In2GeS4 (Pnma), Sn on In's site, site 4c at 0.07 0.25 0.1 | HSE06 | (+/0) thermodynamic transition level above the valence band edge 0.94 eV | (+/0) thermodynamic transition level below the conduction band edge 0.36 eV | (0/-) thermodynamic transition level above the valence band edge 1.02 eV | (0/-) thermodynamic transition level below the conduction band edge 0.27 eV
monoclinic HfO₂ (P2₁/c), V_Hf–Sn_Hf pair | PBE0 (remark: the host may rearrange around Sn_Hf–v_Hf(-1); the host may rearrange around Sn_Hf–v_Hf(-2); Sn_Hf–v_Hf can rearrange into a lower defect) | (-/2-) thermodynamic transition level above the valence band edge 2.39 eV
2H-WSe₂, V_W–Mo_W pair | HSE06 | (0/-) thermodynamic transition level above the valence band edge 0.44 eV | (0/-) thermodynamic transition level below the conduction band edge 1.01 eV | (-/2-) thermodynamic transition level above the valence band edge 0.90 eV | (-/2-) thermodynamic transition level below the conduction band edge 0.54 eV | (2-/3-) thermodynamic transition level above the valence band edge 1.35 eV | (2-/3-) thermodynamic transition level below the conduction band edge 0.10 eV
monoclinic Ga₂O₃, Mg_Ga–Fe_Ga pair | HSE06 | (+/0) thermodynamic transition level above the valence band edge 0.65 eV | (+/0) thermodynamic transition level below the conduction band edge 3.53 eV | (0/-) thermodynamic transition level above the valence band edge 1.19 eV | (0/-) thermodynamic transition level below the conduction band edge 3.00 eV
alpha-Al₂O₃, point defect V_Al | HSE06 | (2-/3-) thermodynamic transition level above the valence band edge 2.41 eV | (2-/3-) thermodynamic transition level below the conduction band edge 5.69 eV
InGa₂Sb₃ (Cc), point defect V_In | r²SCAN+rVV10 with HSE06 band edges | (0/-) thermodynamic transition level above the valence band edge 0.19 eV | (0/-) thermodynamic transition level below the conduction band edge 0.46 eV | (-/3-) thermodynamic transition level above the valence band edge 0.31 eV | (-/3-) thermodynamic transition level below the conduction band edge 0.34 eV
tetragonal rutile SnO₂, N_O–N_O pair | PBE0 | (3+/2+) thermodynamic transition level above the valence band edge 1.99 eV | (2+/0) thermodynamic transition level above the valence band edge 2.34 eV | (0/-) thermodynamic transition level above the valence band edge 2.79 eV | (-/2-) thermodynamic transition level above the valence band edge 3.20 eV
dehydroxylated pyrophyllite (Al₂Si₄O₁₁) (P1̄), point defect Oᵢ | HSE06 (remark: further charges may be stable) | (0/-) thermodynamic transition level above the valence band edge 2.54 eV | (0/-) thermodynamic transition level below the conduction band edge 3.58 eV | (-/2-) thermodynamic transition level above the valence band edge 3.59 eV | (-/2-) thermodynamic transition level below the conduction band edge 2.53 eV
fergusonite YNbO4 (C2/c), Nb on Y's site | r²SCAN with HSE06 band edges (remark: further charges may be stable) | (2+/+) thermodynamic transition level above the valence band edge 3.23 eV | (2+/+) thermodynamic transition level below the conduction band edge 2.01 eV | (+/0) thermodynamic transition level above the valence band edge 4.03 eV | (+/0) thermodynamic transition level below the conduction band edge 1.21 eV
Cd₄Te₃S (Pmm2), point defect Te_Cd, at (0, 0, 0), Wyckoff 1a | r²SCAN+rVV10 with HSE06 band edges | (2+/+) thermodynamic transition level above the valence band edge 0.21 eV | (2+/+) thermodynamic transition level below the conduction band edge 1.14 eV | (+/0) thermodynamic transition level above the valence band edge 0.56 eV | (+/0) thermodynamic transition level below the conduction band edge 0.79 eV | (0/-) thermodynamic transition level above the valence band edge 1.25 eV | (0/-) thermodynamic transition level below the conduction band edge 0.10 eV
InGaZnO₄ (P2/m), V_Zn–N_O pair, chemically ordered alloy | r²SCAN (remark: the host may rearrange around N_O–v_Zn(+5); N_O–v_Zn(+5) may not be converged; N_O–v_Zn(+3) can rearrange into a lower defect; the host may rearrange around N_O–v_Zn(+3); N_O–v_Zn can rearrange into a lower defect) | (5+/3+) thermodynamic transition level above the valence band edge -0.54 eV
bixbyite In₂O₃, V_O–C_O pair | HSE06 (remark: C_O–v_O(+8) may not be converged; C_O–v_O(+6) may not be converged; the host may rearrange around C_O–v_O(+8)) | (8+/6+) thermodynamic transition level above the valence band edge 0.77 eV | (8+/6+) thermodynamic transition level below the conduction band edge 1.84 eV